According to r2SCAN+rVV10, an unsupported 12-cation-layer Hf₀.₅Zr₀.₅O₂ (100) slab cleaved from the monoclinic P21/c phase (alternating Hf and Zr planes, bare surfaces) (remark: not checked against measurements; the k-mesh can miss a band edge) has an electron affinity (from the bulk band edge, mean of both faces) of 3.55 eV. According to DFT (r2SCAN), silica (SiO₂) (space group P3₁21) (α-quartz structure, uniaxial strain perpendicular to the (101̄0) plane, in-plane lattice parameters fixed) has a volume change (at 27% tensile strain) of 27.0 %, a volume change (at 30% tensile strain) of 30.0 %, a volume change (at 33% tensile strain) of 33.0 %, a volume change (at 36% tensile strain) of 36.0 % and a volume change (at 36.8% tensile strain) of 36.7 %.